Simulation summary

With r2SCAN+U shifted to the HSE06 gap, we obtain for Ag2MnF6 [P42/mnm] a real part of the refractive index at 589 nm with the electric field perpendicular to c of 2.25 and a n<sub>c</sub>(589 nm) of 2.02.

Calculations on LaCuZnP<sub>2</sub> [P3m1] with r2SCAN shifted to the HSE06 gap yield a calculated absorption edge offset above E<sub>g</sub> of 0.88 eV, an E<sub>onset</sub> (direct absorption, α = 10/μm) of 1.62 eV, an α at 589 nm (direct transitions only) of 41 per μm and an ideal solar cell efficiency for a 0.5 μm thick absorber with direct absorption only of 6.7 %.